First-principles data

Q: What does SevenNet-l3i5 (machine-learned potential) give for the (100) surface of U3O8 (Cmmm) (10.4 Å film)?
A: The surface formation energy is 0.53 J/m^2.

Task: estimate the SOGGA11 result for a neutral H interstitial in KLaIn2Cl6 (R3) (30-atom cell).
Answer: net magnetic moment of the simulation cell (spin only) 0.999 μB and maximum local spin moment 0.413 μB